Computed values

Sc<sub>2</sub>AsO<sub>2</sub> [#139] by r2SCAN => elastic constant (C11) 180 GPa, elastic constant (C12) 106 GPa, elastic constant (C13) 36.0 GPa, elastic constant (C33) 173 GPa, elastic constant (C44) 6.4 GPa, elastic constant (C66) 82.4 GPa
C<sub>10</sub>H<sub>14</sub>MgN<sub>4</sub>O<sub>8</sub> [#2] by r2SCAN+rVV10 => shear modulus 9.7 GPa, Young's modulus 25.2 GPa, Poisson ratio 0.30, density 1.71 g/cm³, hydrostatic bulk modulus 17.2 GPa, universal anisotropy index 3.2
LaRhZn<sub>2</sub> [#63] by r2SCAN => elastic constant (C11) 123 GPa, elastic constant (C12) 52.1 GPa, elastic constant (C13) 97.7 GPa, elastic constant (C22) 112 GPa, elastic constant (C23) 48.7 GPa, elastic constant (C33) 89.5 GPa
BaSiAs2 [I-42d] by r2SCAN+rVV10 => electrons per atom (filled shells, Ba 5p) 6.0, band centre from the valence band top (filled shells, Ba 5p) -13.91 eV, electrons per atom (filled shells, Si 3p) 2.5, electrons per atom (filled shells, As 4s) 1.7, band centre from the valence band top (filled shells, As 4s) -10.78 eV, electrons per atom (filled shells, As 4p) 4.1
Li2MnCl4 [Imma] by r2SCAN+U => field gradient Vzz (Mn) -2.15 ×10²¹ V/m², field gradient's asymmetry (Mn) 0.23, quadrupole coupling size (Mn) 17.1 MHz, highest NQR line (Mn) 5.09 MHz
Hf<sub>5</sub>SnSb<sub>2</sub> [#140], 119Sn Mössbauer effect by r2SCAN => isomer shift against CaSnO3 or SnO2 (Sn) 1.58 mm/s, quadrupole splitting (Sn) -1.05 mm/s, field gradient Vzz (Sn) 12.7 ×10²¹ V/m², field gradient's asymmetry (Sn) 0.00
C24H16Cl2Cu2N2O2 [P-1] by r2SCAN+rVV10 => hole mass (at 11° from a) 4.7 m_e, hole mass (at 7° from b) 9.6 m_e
SrWF<sub>6</sub> [#2] by r2SCAN+U => electron density of states mass 21 m_e, effective density of conduction states at 300 K 2.4e+21 per cm³, distance to the next conduction band of its spin 0.99 eV, hole density of states mass 24 m_e, effective density of valence states at 300 K 2.9e+21 per cm³, distance to the next valence band of its spin 0.13 eV